Simulation summary

Cr2V [I4/mmm], (001) surface plane, d_slab = 17.2 Å by DFT-PBEsol => net magnetization 0.31 μ_B/atom
CrIrGa2 [Fm-3m] by PBEsol+SOC => net magnetization 0.73 μ_B/atom
Zr3Fe2Rh [P4/mmm], (101) surface, 12.0 Å film by vdW-DF-cx => net magnetization 0.32 μ_B/atom
SrMnZrN3, (110) film, about 9 Å thick (on the ordered crystal's own axes), with Ca for the outermost Sr by DFT (r2SCAN) => net magnetization 0.39 μ_B/atom
MnBaAs2O8 [C2/m], (100) surface plane, d_slab = 8.1 Å by hybrid DFT (HSE06) (remark: not the ground state) => net magnetization 0.08 μ_B/atom
TiCrSiN [R3m], (11-20) surface plane, d_slab = 4.3 Å by DFT (r2SCAN) => net magnetization 0.74 μ_B/atom
CeSb [Fm-3m], (001) surface, 15.7 Å film by PBEsol+SOC (remark: doubtful) => net magnetization 0.37 μ_B/atom
CrWO4 [Cmmm], (010) surface plane, d_slab = 6.7 Å by PBEsol+SOC (remark: not the ground state) => net magnetization 0.64 μ_B/atom